DFT results

Task: estimate the r2SCAN+rVV10+SOC result for Ni5Sb2 (space group P-1).
Answer: density of states within about 0.4 eV of the Fermi level 0.719 states/eV per atom

Task: estimate the hybrid DFT (HSE06) result for substitutional nickel on the zinc site (Ni_Zn) in RhZnSn (space group F-43m) (1 of 8 replaced).
Answer: density of states within about 0.4 eV of the Fermi level 0.416 states/eV per atom

Q: What does DFT (r2SCAN) give for substitutional cobalt on the copper site (Co_Cu) (site 1 of 2) in enargite-type Cu3SbS4 (1 of 12 replaced)?
A: The density of states within about 0.4 eV of the Fermi level is 0.422 states/eV per atom.

Task: estimate the HSE06+D3(BJ) result for a neutral selenium monovacancy (V_Se) (site 3 of 4) in Hf2TaSe4Te2 (space group P3m1) (cell size N_atoms = 36).
Answer: density of states within about 0.4 eV of the Fermi level 0.312 states/eV per atom

Task: estimate the DFT-PBEsol result for substitutional cadmium on the gallium site (Cd_Ga) in UGa3 (space group Pm-3m) (1 of 24 replaced).
Answer: density of states within about 0.4 eV of the Fermi level 1.281 states/eV per atom and net spin moment of the cell 0.000 μB

Q: What does DFT (r2SCAN) give for substitutional silicon on the gallium site (Si_Ga) (next to 1 Fe and 10 Ga) in MnFeGa12 (space group Amm2) (1 of 24 replaced) (remark: doubtful: the cells may differ in a second way, such as a distortion that only some of them made, so their differences needn't come from the stated change)?
A: The density of states within about 0.4 eV of the Fermi level is 0.326 states/eV per atom.

Task: estimate the rVV10 result for a neutral molybdenum monovacancy (V_Mo) (next to 4 S and 2 Te) in Mo3ReS7Te (space group Pm) (cell size N_atoms = 24).
Answer: density of states within about 0.4 eV of the Fermi level 0.563 states/eV per atom, net spin moment of the cell 0.000 μB and largest spin moment on one atom 0.000 μB

Task: estimate the DFT (r2SCAN) result for Pb substituting for In in InAu5Sb2 (space group P21/m) (1 in 4).
Answer: density of states within about 0.4 eV of the Fermi level 0.345 states/eV per atom

Task: estimate the DFT-PBEsol result for substitutional antimony on the tantalum site (Sb_Ta) (site 2 of 2) in TiTa2WN4 (space group P3m1) (x_Sb = 25%).
Answer: density of states within about 0.4 eV of the Fermi level 0.306 states/eV per atom

Task: estimate the DFT (r2SCAN) result for TiRhCoIn (space group I-4m2).
Answer: density of states within about 0.4 eV of the Fermi level 0.359 states/eV per atom and largest spin moment on one atom 1.487 μB

Q: What does DFT (r2SCAN) give for Hf2PdSi2 (space group P4/mbm)?
A: The density of states within about 0.4 eV of the Fermi level is 0.308 states/eV per atom.

Task: estimate the hybrid DFT (HSE06) result for substitutional tin on the germanium site (Sn_Ge) in Ta2Ge (space group I4/mcm) (x_Sn = 25%).
Answer: density of states within about 0.4 eV of the Fermi level 0.467 states/eV per atom

Q: What does vdW-DF3-opt1 give for LaCu2Ga3 (space group P6/mmm)?
A: The density of states within about 0.4 eV of the Fermi level is 0.338 states/eV per atom.

Task: estimate the optB88-vdW result for substitutional tin on the iridium site (Sn_Ir) in Cr3Ir (space group Pm-3n) (x_Sn = 25%).
Answer: density of states within about 0.4 eV of the Fermi level 1.218 states/eV per atom

Q: What does HISS give for substitutional niobium on the hafnium site (Nb_Hf) (6-fold site) in Hf2Ir (space group Fd-3m) (1 of 16 replaced)?
A: The density of states within about 0.4 eV of the Fermi level is 0.592 states/eV per atom.

Q: What does r2SCAN+D3(BJ) give for Hf2TiTe9 (space group P-1)?
A: The density of states within about 0.4 eV of the Fermi level is 0.297 states/eV per atom and the energy of mixing from HfTe3 and TiTe3 in the P21/m structure is 4.990 meV/atom.

Task: estimate the HISS result for Si substituting for Sb (next to 2 Au and 3 Se) in AuSb3Se3 (space group P21/m) (1 in 12).
Answer: density of states within about 0.4 eV of the Fermi level 0.252 states/eV per atom

Task: estimate the vdW-DF3-opt1 result for Zr3Ti3Sn2Si (space group P-62m).
Answer: density of states within about 0.4 eV of the Fermi level 0.658 states/eV per atom

Q: What does N12 give for a neutral hafnium self-interstitial (Hf_i) in HfZr2 (space group P6/mmm) (cell size N_atoms = 36)?
A: The density of states within about 0.4 eV of the Fermi level is 0.971 states/eV per atom.

Task: estimate the DFT-PBEsol result for TaNbRu5Co (space group P4/mmm).
Answer: density of states within about 0.4 eV of the Fermi level 1.105 states/eV per atom

Task: estimate the DFT-PBEsol result for Rh4Cu5 (space group I4/mmm).
Answer: density of states within about 0.4 eV of the Fermi level 1.100 states/eV per atom

Q: What does HSE12 give for Ba4Sb3 (space group I-43d)?
A: The density of states within about 0.4 eV of the Fermi level is 0.799 states/eV per atom.

Task: estimate the hybrid DFT (HSE06) result for neutral antisite copper on the iridium sublattice (Cu_Ir) in La2Ir2Cu (space group C2/m) (cell size N_atoms = 30).
Answer: density of states within about 0.4 eV of the Fermi level 0.481 states/eV per atom

Task: estimate the DFT-PBEsol result for TaV2Rh3Ni6 (space group C2/m).
Answer: density of states within about 0.4 eV of the Fermi level 0.921 states/eV per atom, shear modulus (Hill average) 125.2 GPa, Young's modulus (Hill average) 322.8 GPa, highest zone-centre vibration of the computed cell 273.0 cm⁻¹, energy of mixing from VRhNi2 and TaRhNi2 in the P4/mmm structure 9.672 meV/atom and Poisson's ratio (Hill average) 0.289